Simulation summary

| crystal | symmetry | functional | electronic DOS in a window of about ±0.2 eV centered on the Fermi energy [states/eV per atom] |
|---|---|---|---|
| VRh3Ga2 | P4/mmm | r²SCAN+SOC | 0.468 |